{"compound": "clean (111) surface of iridium", "system": "surface Ir atom (bonded to 9 Ir, and to C of the adsorbate; 0.1 Å above the adsorbate-free surface's top heavy atom; one of 2 alike) beside intact adsorbed RuCp2, coverage 0.98 per nm²", "method": "PBEsol ΔSCF on r2SCAN+rVV10 geometries", "remark": "its lab check passed, but had no case like this; partly dissociated, with a bond stretched by over 18%; at best metastable, as a reacted form is lower", "binding energy of the Ir 4f7/2 photoemission line (zero at the Fermi level, calibrated using one measured line) [eV]": 60.53, "XPS chemical shift of Ir 4f7/2 from the substrate component [eV]": -0.28}